DFT results

* rhombohedral ordered Ge0.7Si0.3 (R3m), +4.5% [0001] uniaxial strain: PET-OMat-S (machine-learned potential) average volume per atom 23.5 A^3/atom
* monoclinic Au3Ag2In2Sb3 (Pm): DFT (PBEsol) average volume per atom 22.4 A^3/atom